Calculated properties

crystal  case  functional  remark  formation energy at the most stable site in charge state +2 [eV]  formation energy at the most stable site in charge state 0 [eV]
an O vacancy in amorphous InGaZnO4 (cooled at 3 K/ps)  168-atom sample no. 5, Fermi level at the conduction band minimum, against ½O2  DD-PBE0  a learned potential made the glass; not checked against measurements  2.99  2.68